Computed values

Within PET-OMAD-S (machine-learned potential), monoclinic ordered KAlSe₀.₅S₀.₅Te (C2, #5) (remark: doubtful: the cell and its end members may not have kept one structure) is found to have a KAlSTe–KAlSeTe mixing energy (I212121 endmembers as reference) of -1.825 meV/atom.